Computed values

According to LDA, fluorite-type CoSi2 (space group #225) has a density of states within about 0.2 eV of the Fermi level of 0.342 states/eV per atom and a mean Fermi velocity of 7.450 10⁵ m/s.